Simulation summary

## polar Pca2₁ phase of ZrO2 with 6.25 cat.% Y and compensating vacancies on 1.56% of O sites, (111) film with εxx = εyy = -2% in the film plane, one Zr30Y2O63 SQS supercell, homogeneous reversal, former spacer layers carrying the polarization afterwards and former polar layers acting as spacers
HSE06 on r2SCAN+rVV10 geometries results
remark: not checked against measurements
switching barrier: 29.9 meV per formula unit